Computed values

* CdPb3S4 [Pm-3m]: LDA (remark: doubtful: the cell and its end members may not have kept one structure) PbS–CdS mixing energy (Fm-3m endmembers as reference) 54.96 meV/atom
* CsHO [Pnma], (1 0 0) surface, 4.4 Å thick film: PBEsol IP 3.55 eV